DFT results

Q: What does r2SCANh give for Al₄Ga₁₁LuP₁₆ (I-42m, tetragonal)?
A: The average volume per atom is 21 Å^3/atom.